DFT results

Formula, Space group, Theory, Remark, Result
NbTi3Si4, Pm, r2SCAN, -, ρ(300 K) 32.4 μΩ·cm
tetragonal Ru₃V₂, I4/mmm, HISS, without LO-TO splitting, highest optical phonon frequency at Γ 390 cm^-1
trigonal WTa₅CN₅, P3m1, SevenNet-0 (machine-learned potential), -, E_f -0.71 eV atom⁻¹
cubic Lu₃MgO, Pm3̄m, MACE-MPA-0 (machine-learned potential), -, E_f -1.25 eV atom⁻¹
monoclinic BiGaTeSe, Cm, PBEsol, -, E_f -0.26 eV atom⁻¹
FrCsAgGaF6, F-43m, r2SCAN, -, "Γ-point frequency of the computational cell's topmost phonon branch 507.0 cm^-1; E_mix (ref. Fr₂AgGaF₆ and Cs₂AgGaF₆, both Fm3̄m) 0.889 meV per atom"
SrAu2Sn, R-3m, PBEsol, -, average volume per atom 24.8 Å³ per atom
hexagonal NiTaP, P6₃/mmc, PBEsol, -, E_f -0.74 eV atom⁻¹